Computed values

## AsVO4 [I4_1/amd]
PBEsol results
mean electron effective mass: 0.76 m_e

## Mg3Sc2O6 [R3m]
GAM results
mean electron effective mass: 0.82 m_e

## Cs2AuH5 [I4mm]
r2SCAN results
mean electron effective mass: 0.78 m_e

## SnSi2Ge3 [Imm2]
HSE06 results
mean electron effective mass: 0.26 m_e

## SnGeO3 [R3]
r2SCAN results
mean electron effective mass: 1.05 m_e

## CsCaH2F [P4/mmm]
r2SCAN results
mean electron effective mass: 0.46 m_e

## Zn3GaAlO6 [R3m]
LDA results
mean electron effective mass: 0.24 m_e

## KRbLaYS4 [P2/m]
LDA results
remark: doubtful
mean electron effective mass: 0.55 m_e

## In2Ga2Al3As7 [R3m]
r2SCAN results
mean electron effective mass: 0.07 m_e

## BaGaAlTe4 [P4/nbm]
r2SCAN results
mean electron effective mass: 0.29 m_e

## BaSrMgAs2 [Cm]
PBEsol results
remark: doubtful
mean electron effective mass: 0.36 m_e

## Au2SiS3 [Cmc21]
PBEsol results
mean electron effective mass: 0.40 m_e

## YTlGeCl6 [P312]
PBEsol results
remark: doubtful: two programs disagree under PBEsol
mean electron effective mass: 3.42 m_e

## Hf2GeSiO8 [Cmm2]
r2SCAN results
mean electron effective mass: 0.76 m_e

## MgSn3O4 [Amm2]
LDA results
mean electron effective mass: 0.31 m_e

## NaIrS2 [R-3m]
r2SCAN results
mean electron effective mass: 0.39 m_e

## Cd5S2SeTe2 [R3m]
r2SCAN results
mean electron effective mass: 0.10 m_e

## SrGaTaS5 [C2/c]
r²SCAN+D3(BJ) results
mean electron effective mass: 0.22 m_e

## Zn2HgSeTe2 [Cm]
HSE12s results
mean electron effective mass: 0.09 m_e

## Al2BP2As [P3m1]
PBEsol+D3(BJ) results
mean electron effective mass: 0.34 m_e

## BeAg2SiS4 [I-42m]
LDA results
mean electron effective mass: 0.25 m_e

## Rb4AuCl3 [Cmmm]
TASK results
mean electron effective mass: 1.03 m_e

## Hf2N2Se [Immm]
r2SCAN results
remark: doubtful
mean electron effective mass: 0.45 m_e

## gallium niobate [Pnc2]
PBEsol results
remark: doubtful
mean electron effective mass: 1.48 m_e